formula & symmetry & system & method & remark & result \\
\hline
Al3Ge & Pm-3m & - & r2SCAN+D3(BJ) & - & density of states within about 0.2 eV of the Fermi energy 0.417 states/eV per atom; Drude ħω_p (rms average over x, y and z) 12.49 eV; direction-averaged ρλ 5.118 10⁻¹⁶ Ω m² \\
Ba$_2$RuRhGe$_2$ & P$\bar{4}$m2 & +1% uniaxial strain along [100] & r2SCAN & - & density of states within about 0.2 eV of the Fermi energy 0.819 states/eV per atom; strain-induced change in total energy 0.858 meV per atom; applied uniaxial stress (σ > 0 for tension) 0.936 GPa \\
Ga$_2$AsSb & P4/nmm & - & PBEsol & doubtful & density of states within about 0.2 eV of the Fermi energy 0.323 states/eV per atom \\
Ti$_2$Nb$_2$Ru & R$\bar{3}$m & - & r2SCAN+rVV10 & - & density of states within about 0.2 eV of the Fermi energy 1.098 states/eV per atom \\